LaIrB (lanthanum iridium boride) [No. 64] | r2SCAN | ΔHf -0.8 eV atom⁻¹
CaMgN2H2 [P3m1] | r2SCAN | εs 12
KAlW2O8 [P-3m1] | r2SCAN | ρ_calc 4.96 g/cm³ | ΔE vs. competing phases 11 meV/atom | cohesive energy 6.15 eV atom⁻¹
B2H2O5Sn [No. 8] | r2SCAN+rVV10 | ρ_calc 3.95 g/cm³ | ΔE vs. competing phases 39 meV/atom | cohesive energy 5.39 eV atom⁻¹